DFT results

Task: estimate the PBEsol ΔSCF on r²SCAN+rVV10 geometries result for a surface Rh atom (bonded to 9 Rh, and to O of the adsorbate; 0.1 Å above the adsorbate-free surface's top heavy atom) beside intact adsorbed SiMe3(OMe) on adsorbate-free Rh(111) (adsorbate coverage of 1.01 per nm²) (remark: its lab check passed, but had no case like this).
Answer: core-level Rh 3d5/2 binding energy (from the Fermi level, calibrated to one measured line) 306.91 eV and core-level Rh 3d5/2 binding-energy shift (relative to the substrate's own line) -0.31 eV